Calculated properties

When a primary knock-on hafnium atom in hafnium(IV) oxide (monoclinic baddeleyite, a < b < c, β = 99°, bonded to 7 O, 192-atom supercell at 0 K, recoil along [-0.66 0.46 -1], 10° from pointing at a bonded neighbour, impact parameter 0.4 Å to the O atom 2.2 Å ahead) is calculated with r2SCAN molecular dynamics, the highest kinetic energy reached by any atom except the primary knock-on atom after a recoil of 11.9 eV is 1.2 eV, the highest kinetic energy reached by any atom except the primary knock-on atom after a recoil of 17.2 eV is 2.1 eV, the highest kinetic energy reached by any atom except the primary knock-on atom after a recoil of 20.6 eV is 2.7 eV, the highest kinetic energy reached by any atom except the primary knock-on atom after a recoil of 24.8 eV is 3.5 eV, the highest kinetic energy reached by any atom except the primary knock-on atom after a recoil of 29.7 eV is 4.5 eV and the highest kinetic energy reached by any atom except the primary knock-on atom after a recoil of 35.7 eV is 5.8 eV.

When an O atom (bonded to 3 Hf at 2.03 to 2.16 Å; 2.5 Å from the defect's centre; 3.4 Å into the amorphous HfO2 from the SiO2/HfO2 interface nearest the channel's upper face) at an O vacancy (charge 0; 2.7 Å into the amorphous HfO2 from the SiO2/HfO2 interface nearest the channel's upper face) in a stack of HfO2/SiO2 bilayer on (001) silicon is calculated with PBEsol ΔSCF on HSE06 geometries (remark: atoms' shifts narrowly missed their lab check; one small model of the interface; a final state kept from drawing electrons into an empty level; includes this model's interface dipole), the O 1s core-electron binding energy (CEBE) minus its mean inside the amorphous SiO2 on the channel's top face without the defect is -1.51 eV, the initial-state part of the O 1s CLS referenced to the defect-free amorphous SiO2 mean line on the channel's upper face is -0.20 eV and the final-state effect on the O 1s core-level shift relative to the mean O 1s line of pristine amorphous SiO2 on the channel's upper face is -1.31 eV.

We ran r2SCAN meta-GGA on an O atom (bonded to 1 In and 3 Zn at 1.94 to 2.15 Å) in amorphous In-Zn oxide (In:Zn = 1:3) (defect-free, quenched sample 6) (remark: such values missed their lab check; a learned potential made the glass) and found that its ¹⁷O quadrupolar coupling constant C_Q is -2.15 MHz and its electric field gradient asymmetry parameter is 0.80.

We ran r2SCAN-D4//rev-vdW-DF2 on solid Fe(C5H4F)2 (C5H4F has SMILES Fc1cc[cH-]c1) (molecular crystal, space group P21/c, 4 formula units per primitive cell) (remark: the same calculation in rev-vdW-DF2 missed its lab check on differences between like compounds; melting and decomposition are ignored; this method overstates metal-organics' vapor pressures, on average over tenfold) and found that its base-10 logarithm of the vapor pressure in Pa at 0 °C is 0.7, its base-10 logarithm of the vapor pressure in Pa at 25 °C is 2.0, its base-10 logarithm of the vapor pressure in Pa at 50 °C is 3.0, its base-10 logarithm of the vapor pressure in Pa at 100 °C is 4.7 and its sublimation point at 1 Torr is 302 K.

When gaseous Hf(iPr-amd)2Cl2 (corresponding to a hypothetical crystal of space group P21/c with a primitive cell of 8 formula units, packed as in the Zr analogue) is calculated with rev-vdW-DF2, the dipole moment is 5.80 D, the mean bond length ⟨d(Hf–Cl)⟩ is 2.398 Å and the mean bond length ⟨d(Hf–N)⟩ is 2.208 Å.

When gaseous MnCp(CO)2(N2) (name: dicarbonyl(cyclopentadienyl)(dinitrogen)manganese) is calculated with binary-encounter-Bethe (BEB) theory on G0W0 levels//ωB97X-D3(BJ) (remark: not checked against measurements), the total electron ionization cross section at 50 eV is 22.5 Å², the total electron ionization cross section at 70 eV is 24.5 Å², the total electron ionization cross section at 100 eV is 24.7 Å², the total electron ionization cross section at 200 eV is 20.7 Å², the total electron ionization cross section at 500 eV is 12.8 Å² and the total electron ionization cross section at 1000 eV is 7.92 Å².

We ran r2SCAN meta-GGA on near-interface oxygen vacancy in a-HfO2/a-Al2O3 (site with 2 Al and 1 Hf neighbors in amorphous Al2O3, 0.9 Å away from interface 1) (remark: one site in one model; a lower structure may be missing; the same calculation in HSE06 missed its lab check) and found that its thermodynamic transition level ε(+2/0) relative to the valence band maximum of amorphous HfO2 is 2.88 eV.

We ran HSE06 on r2SCAN geometries on an In atom (bonded to 5 O; to 6 O without the defect; 2.71 Å from the defect) at an O vacancy with one H 2.8 Å away (charge -1; as H on metal; the missing O was bonded to 3 In; the metals nearest to the vacant site are In at 1.4 Å, Zn at 2.0 Å, Zn at 2.4 Å, In at 2.5 Å and Zn at 3.2 Å) in a-In-Zn-O (cation ratio In:Zn = 2:1) (remark: such values missed their lab check, which had only other elements; a learned potential made the glass; the structure isn't a minimum in HSE06; it may ionize in a larger cell; metals trap two of the electrons, and in HSE06 such forms are almost never as stable as charge +1; the sign means little, as η is near 1) and found that its ¹¹⁵In quadrupolar coupling constant C_Q is -244 MHz.

When a Zn atom (bonded to 4 O; 3.30 Å from the defect) at an O vacancy with one H 3.4 Å away (charge -1; as H on metal; the missing O was bonded to 2 Ga and 2 Zn; the metals nearest to the vacant site are Zn at 1.3 Å, Zn at 1.6 Å, Ga at 2.3 Å, In at 2.8 Å and Ga at 3.2 Å) in InGaZnO4 quenched into the amorphous state at 3 K ps⁻¹ is calculated with LAK on r2SCAN geometries (remark: such values missed their lab check; a learned potential made the glass; it may ionize in a larger cell; metals trap two of the electrons, and in HSE06 such forms are almost never as stable as charge +1), the QCC C_Q for Zn-67 is -14.6 MHz.

We ran HSE06 on r2SCAN geometries on an O atom (bonded to 1 In and 3 Zn at 1.99 to 2.12 Å) in a-In-Zn-O (cation ratio In:Zn = 1:5) (non-defective cell, melt-quench realization 6) (remark: such values missed their lab check; a learned potential made the glass) and found that its ¹⁷O quadrupolar coupling constant C_Q is -3.18 MHz.

We ran PBE0-D3(BJ) on r2SCAN+rVV10 geometries on the reaction Ge-Se + H2 → Ge-H + H-Se of one molecule with one Ge-Se bond in GeSe in the amorphous state (a 2.38 Å bond chosen as representative, in a 105° Ge–Se–Ge bridge, with 2 Se and 2 Ge on the attacked Ge and 2 Ge on the leaving Se) (remark: a learned potential made the glass) and found that its calculated band gap at Γ of the host cell before the molecule is added is 1.97 eV, its calculated cell bandgap at the Γ point with the molecule adjacent, prior to reaction is 1.98 eV, its calculated band gap E_g at Γ for the transition structure is 1.72 eV and its calculated Γ–Γ gap of the periodic cell in the product configuration is 1.96 eV.

When the N–S complex (N(C)–S(C)) in 4H-carborundum (4H polytype, charge 0, spin 1/2, on the hexagonal site of C and the quasi-cubic site of C, about Cs symmetry, nucleus: Si with 4 C at 1.88 to 1.90 Å, 2.75 Å from the atom with the most spin, mean of 2 alike) is calculated with HSE06 hybrid DFT (remark: probably depends on the cell's size), the net unpaired spin inside the atomic Voronoi polyhedron is 0.061 electrons, the PAW-sphere s spin population of the atom is 0.002 electrons, the l = 1 component of the spin population in the atom's PAW sphere is 0.004 electrons and the integrated d spin density inside the atomic PAW sphere is 0.013 electrons.

We ran r2SCAN with a full core hole on an O atom (neighbours In at 2.02 Å (which has 5 O), In at 2.05 Å (5 O), Zn at 2.09 Å (5 O), Zn at 2.33 Å (5 O); 2.54 Å from the defect) at an O vacancy (charge +2; the missing O was bonded to 3 In and 1 Zn; nearest metals Zn at 1.8 Å, In at 2.5 Å, In at 2.7 Å, In at 2.7 Å and Zn at 3.0 Å) in amorphous In-Zn oxide (In:Zn = 1:1) (remark: such values missed their lab check; a learned potential made the glass; includes a lasting rearrangement of the glass) and found that its defect-induced shift of the same atom's O K-edge onset is -0.39 eV and its E_centroid(with defect) − E_centroid(without defect) for the same atom's O K-edge absorption is 0.23 eV.

When loss of SiH3 from adsorbed SiH3CH3, giving CH3* and SiH3*, on Si-terminated TaSi2(10-12) already carrying 3.9 N(CH3)2 per nm² (surface cell area 1.53 nm²) is calculated with harmonic transition-state theory on RPBE//rev-vdW-DF2 (remark: an adsorbed state may be short-lived; the layer rearranges into a higher form than its reference, and a lower one may exist; only an estimate, as no saddle converged; the reactant is unbound in this method, so this means little), the log10(k_1/s⁻¹), forward step, T = 200 °C is -25.6, the log10(k_1/s⁻¹), forward step, T = 300 °C is -19.4 and the log10(k_1/s⁻¹), forward step, T = 400 °C is -15.0.

When C on Si's site next to C on Si's site in β-Si3N4 [P63/m] (net spin 0 μB at charge 0 and 1 μB at charge -1, in a metastable form at charge -1) is calculated with DD-r2SCAN (remark: one charge is never the lowest (negative U); the pair isn't bound at some charges; other motions may carry the capture; such barriers missed their lab check, and real ones can be far lower), the Marcus-theory energy barrier to electron capture, initial charge 0 is 0.68 eV.

When the As–vacancy complex (As(B)–V(B)) in c-boron monoarsenide (ground-state structure at each charge state q) is calculated with r2SCAN meta-GGA (remark: the spin is unsure; not checked against measurements), the charge-state transition level (+/0) referenced to the VBM is 0.05 eV, the dε(+1/0)/dP, referenced to the VBM is -8 meV/GPa and the ∂(E_CBM − ε(+1/0))/∂P is 1 meV/GPa.

When the Cd–O complex (Cd(In)–O(P)) in cubic indium monophosphide [F-43m, no. 216] (ground-state structure at each charge state q) is calculated with DD-r2SCAN, the lowest eigenvalue of the elastic dipole tensor in charge state 0 (positive for lattice expansion) is -8.4 eV, the middle principal value of the elastic dipole tensor P_ij at q = 0 (positive = expands the crystal) is -8.4 eV and the maximum eigenvalue of the elastic dipole tensor P_ij for q = 0 (positive = expansive) is -3.6 eV.

When interstitial Hf (Hf(i)) in monoclinic zirconium(IV) oxide [P21/c, no. 14] (in the most stable geometry along its diffusion pathway) is calculated with r2SCAN meta-GGA (remark: a rival form or path lies close; not checked against measurements), the P_min (q = +2, E_F at VBM), lowest principal value of the elastic dipole tensor P_ij (P > 0 for expansion) is 7.8 eV, the middle of the three eigenvalues of the elastic dipole P, charge state q = +2, Fermi level pinned at the VBM, P > 0 for expansion is 22.1 eV and the largest principal value of the elastic dipole tensor in charge state +2 with the Fermi level at the VBM (positive for lattice expansion) is 23.8 eV.

We ran r2SCAN+rVV10 on interstitial Cl inside the layer in free-standing monolayer ZrNCl (β) (remark: the same atoms are lower as another defect; its charges may be different centres; such values missed their lab check) and found that its charge-state transition level (2+/+) referenced to the VBM is -0.33 eV, its charge-state transition level (2+/+) under the CBM is 2.52 eV, its defect level ε(+2/+1) with respect to the vacuum level is -7.27 eV, its charge-state transition level (+/0) referenced to the VBM is 1.27 eV, its charge-state transition level (+/0) under the CBM is 0.92 eV and its defect level ε(+1/0) with respect to the vacuum level is -5.68 eV.

We ran r2SCAN+rVV10 on one HF molecule in GeO2 in the amorphous state (energetically preferred site in one glass model, centered 2.63 Å from the nearest atom of the unperturbed network, closest approach H–O at 1.72 Å, guest at rest) (remark: a learned potential made the glass) and found that its maximum guest harmonic frequency in the frozen-host approximation is 3280 cm-1, its 2nd highest guest harmonic frequency in the frozen-host approximation is 730 cm-1, its 3rd highest harmonic frequency of the guest (host atoms fixed) is 640 cm-1, its harmonic vibrational frequency of the guest's 4th highest mode with the glass atoms frozen is 220 cm-1, its harmonic vibrational frequency of the guest's 5th highest mode with the glass atoms frozen is 160 cm-1 and its harmonic vibrational frequency of the guest's 6th highest mode with the glass atoms frozen is 110 cm-1.

We ran HSE06 hybrid DFT on the Si vacancy near the interface of a SiO2 layer on 4H-SiC(11-20) (in 4H-SiC, d = 6.8 Å from interface 1, site CN = 4 (C)) (remark: one site in one model; a metastable level; the defect moves or rebonds away from this site; this method missed its lab check) and found that its defect level (+1/-1) above E_V of 4H-SiC is 2.13 eV.

We ran r2SCAN on HSE06 geometries on the N–Ti complex (N(O)–Ti(Mg)) in rocksalt magnesium monoxide (charge 0, spin 1/2, about C4v symmetry, nucleus: O with 6 Mg at 2.09 to 2.10 Å, 4.71 Å from the atom with the most spin, mean of 8 alike) (remark: in a test radical the isotropic part was over 25% off the all-electron value) and found that its isotropic ¹⁷O hyperfine constant A_iso is -0.67 MHz and its anisotropic ¹⁷O hyperfine coupling constant b (A∥ = a + 2b) is -0.18 MHz.

We ran ωB97M-V/SMD//B3LYP-D4 on Cd–S bond oxidation in Cd(OH)(H2O)2-SH (CdS cluster model) by aqueous Br2 (3 extra explicit H2O, [etchant] = 1 M, multistep oxidation pathway) (remark: this method missed its lab check; the metal has fewer neighbors than in many solids, so may react far more easily than its film; the metal may hold too few waters; ωB97M-V's barriers on metals are below measured ones) and found that its Δ‡G at 25 °C (greatest increase from the reactants or any preceding local minimum) is 37.2 kJ mol⁻¹ and its log10(k_Eyring/s⁻¹) per bond at 25 °C with 1 mol/L etchant is 6.3.

When a Pb atom occupying a Dy lattice site in C-type Dy$_2$O$_3$ (8a site, CN = 6 (O), d$_{avg}$ = 2.28 Å) is calculated with r2SCAN meta-GGA, the number of unpaired spins in the +1 charge state (4f electrons not counted) is 0.0, the number of unpaired spins in the -1 charge state (4f electrons not counted) is 0.0 and the number of unpaired spins in the -2 charge state (4f electrons not counted) is 1.